Ni3C (space group R-3c) was studied in SG4, where its DOS near EF (about ±0.2 eV) equals 0.655 states/eV per atom. Within LDA (VWN), Pd₅Ag (space group P4/mmm) is found to have a DOS near EF (about ±0.2 eV) of 1.759 states/eV per atom.